Simulation summary

GeSiO4 in P-421m, (100) surface, 4.3 Å film by PBE0@PBE => calculated Eg^dir 5.827 eV
Al6P2NAs3 in P31m by MACE-MPA-0 (machine-learned potential) => compression modulus 86 GPa